formula, space group, case, theory, remark, result
IGZO, "P2/m, monoclinic", "O vacancy neighboring the O vacancy (V_O–V_O), Ga and Zn ordered in rows, charge 0, on the O site with 2 Ga at 1.88 to 2.15 Å and 2 Zn at 1.97 Å, atom: Ga with 3 O at 1.90 to 1.95 Å, 1.6 Å from the defect", r2SCAN ΔSCF, "such values missed their lab check, which had only other elements", Ga 2p core-level binding energy shift from the defect-free crystal -0.36 eV; Ga 2p initial-state CLS vs. defect-free bulk 0.26 eV; final-state contribution to the Ga 2p core-level shift relative to the perfect crystal -0.62 eV
monoclinic gallium(III) oxide, -, "H at an interstitial site neighboring a C substitutional on O (H_i–C_O), charge +1, on the O site with 3 Ga at 1.84 to 1.94 Å, atom: Ga with 5 O at 1.95 to 2.23 Å and 1 C at 1.98 Å, 2.0 Å from the defect", HSE06 ΔSCF on r2SCAN geometries, "such values missed their lab check, which had only other elements", ΔEB(Ga 2p) relative to the same site in the perfect lattice -0.20 eV; Ga 2p XPS chemical shift vs. the mean of all gallium sites in the defect-free crystal -0.24 eV
non-crystalline In–Ga–Zn oxide with [In]:[Ga]:[Zn] = 2:3:1, -, metal atom (of those within 4 Å) whose 1s level changes most at an O vacancy (charge +2), r2SCAN ΔSCF, "not checked against measurements; a learned potential made the glass; without the cell's charged background, about 0.2 eV higher per unit of positive charge; some sites include a lasting rearrangement of the glass", "avg. ΔBE(Ga 2p) (6 Ga sites, vs. mean Ga BE of the defect-free film) 0.30 eV; min. ΔBE(Ga 2p) (6 Ga sites, vs. mean Ga BE of the defect-free film) -0.41 eV; Ga 2p chemical shift with respect to the average Ga 2p binding energy in the defect-free film, highest of 6 sites where that atom is gallium 0.65 eV"
alpha-gallium nitride, -, "As substitutional on N neighboring an As substitutional on N (As_N–As_N), charge +2, atom: Ga with 2 N at 1.85 Å, 2 As at 2.33 Å and 1 Ga at 2.70 Å, 2.3 Å from the defect", HSE06 ΔSCF on r2SCAN geometries, "such values missed their lab check, which had only other elements", Ga 2p core-level binding energy shift from the defect-free crystal 1.36 eV